SnGeSSe (Pm), +3% biaxial strain in the (001) plane, other dimensions held by HSE06@PBE → calculated direct gap E$_g$,dir 1.545 eV
trigonal Ce$_2$HfO$_6$ (P-3m1) by PBEsol0 → calculated direct gap E$_g$,dir 4.092 eV